PBEsol run on tetragonal CaY3 (P4/mmm, no. 123) finished: density of states within about 0.2 eV of the Fermi energy = 1.629 states/eV per atom, avg. Fermi velocity v_F = 2.107 10⁵ m/s, Drude plasma energy ħω_p averaged over directions = 2.778 eV, unscreened plasma energy in the basal plane = 2.870 eV, c-axis unscreened plasma energy = 2.585 eV, ⟨ρλ⟩ (orientational average) = 18.01 10⁻¹⁶ Ω m²